{"compound": "TlOH", "space_group": "R3m", "method": "HSE06 with spin-orbit coupling", "HSE06 spin splitting at the valence band maximum [meV]": 28, "valley splitting energy at the top of the valence band with the HSE06 hybrid functional [meV]": 28}